1. NbCo2Pd (No. 123): r²SCAN shortest Co–Pd bond length 2.62 Å, shortest Nb–Co bond length 2.62 Å
2. Sc2RhCu (Pmma): r²SCAN shortest Sc–Cu bond length 2.75 Å, shortest Sc–Rh bond length 2.77 Å
3. C14H32I4P2Se2 (No. 2): r2SCAN+rVV10 shortest C–H bond length 1.09 Å, shortest C–P bond length 1.83 Å, shortest P–Se bond length 2.17 Å, shortest Se–I bond length 2.78 Å, I–I nearest-neighbor distance 2.92 Å
4. Zr2Ag3Au2 (No. 65): r²SCAN Ag–Ag nearest-neighbor distance 2.74 Å, Au–Au nearest-neighbor distance 2.76 Å, shortest Zr–Au bond length 2.91 Å
5. Pt2CuZn3 (No. 164): r²SCAN shortest Cu–Zn bond length 2.58 Å, shortest Pt–Zn bond length 2.58 Å
6. CaPd2Ga (No. 166): r²SCAN shortest Pd–Ga bond length 2.58 Å, shortest Ca–Pd bond length 2.95 Å
7. Sc2Ir5GaSi2 (No. 127): r²SCAN shortest Ir–Si bond length 2.38 Å, shortest Sc–Si bond length 2.65 Å, shortest Ir–Ga bond length 2.68 Å
8. Cd2As3At (No. 15): r2SCAN+rVV10 As–As nearest-neighbor distance 2.42 Å, shortest Cd–As bond length 2.66 Å, shortest Cd–At bond length 3.07 Å
9. NiInGaO4 (Imma): r2SCAN+U shortest Ga–O bond length 1.88 Å, shortest Ni–O bond length 2.08 Å, shortest In–O bond length 2.15 Å
10. La2Pd3ZnAl4 (No. 115): r²SCAN shortest Pd–Al bond length 2.51 Å, shortest Zn–Al bond length 2.57 Å, shortest La–Al bond length 3.33 Å
11. Mn5TiO12 (No. 12): r2SCAN+U+rVV10 shortest Mn–O bond length 1.90 Å, shortest Ti–O bond length 1.96 Å
12. FrEuW2O8 (No. 15): r2SCAN+U shortest W–O bond length 1.78 Å, shortest Eu–O bond length 2.37 Å, shortest Fr–O bond length 3.00 Å